Computed values

Task: estimate the Boltzmann equation in the hybrid HSE06 result for chalcopyrite AgAlS2 (temperature: 300).
Answer: average lattice thermal conductivity at 300 K from the Boltzmann transport equation (HSE06) 1.46 W/(m·K), LTC in the most thermally resistive direction at 300 K from the phonon Boltzmann equation at the HSE06 level 1.37 W/(m·K), ratio of maximum to minimum directional lattice thermal conductivity at 300 K from the Boltzmann transport equation with HSE06 1.09, HSE06-BTE average phonon linewidth normalized by frequency at 300 K 4.22 % and proportion of lattice thermal conductivity due to interband phonon tunnelling at 300 K (Boltzmann transport, HSE06) 11.62 %

Q: What does r²SCAN give for O32VZr15 (P1, triclinic)?
A: The bulk modulus is 202 GPa.

Q: What does r²SCAN give for a N4SnSr4(10-1) slab (P21/c, monoclinic)?
A: The specific surface energy is 0.95 J m⁻².

Task: estimate the r2SCAN+rVV10 result for CaIn2P2 (P63/mmc, hexagonal).
Answer: calculated electronic band gap 0.86 eV

Task: estimate the GGA-PBEsol result for the (331) surface of Heusler Ni2MnSb (Fm-3m) (remark: perhaps lowered by a distortion).
Answer: specific surface energy 1.33 J m⁻²

Task: estimate the r2SCAN+rVV10 result for As3Co4In (P-6m2, hexagonal).
Answer: net magnetization 0.00 μ_B/atom

Q: What does r²SCAN give for Mg8Ru (I4/mmm)?
A: The electrical resistivity of a square nanowire 8 nm wide at 300 K (r2SCAN, with any SOC correction) is 21.7 μΩ·cm, the electron Drude lifetime τD at T = 300 K from r2SCAN, with spin–orbit correction if any is 21.1 fs, the r2SCAN Ziman electron-phonon resistivity at 77 K, SOC-corrected where applicable is 2.33 μΩ·cm, the Drude plasma frequency from r2SCAN, SOC-corrected where applicable is 4.06 eV, the relative increase in electron-phonon resistivity with temperature at 300 K in r²SCAN (spin-orbit correction included, if any) is 0.365 % per K and the ratio of the resistivity along the least conductive direction to that along the most conductive is 1.43.

Task: estimate the r2SCAN+rVV10 result for ordered AgAlTe1.5Se0.5 (C2, monoclinic).
Answer: bulk modulus 52 GPa

Q: What does r²SCAN give for AuGd3O6 (P-1, triclinic)?
A: The net magnetization is 0.00 μ_B/atom.

Q: What does DD-r2SCANH with spin-orbit coupling give for Ba2ClP (R-3m, rhombohedral)?
A: The lowest direct band-to-band transition energy minus band gap in DD-r2SCANH is 0.00 eV.

Task: estimate the HSE result for karrooite (MgO5Ti2) (Cmcm, orthorhombic).
Answer: net magnetization 0.00 μ_B/atom

Q: What does HSEsol, of the electrons alone, at long wavelengths give for SmBi2TiNbO9 (P21)?
A: The linear birefringence is 0.038 and the refr. index is 2.298.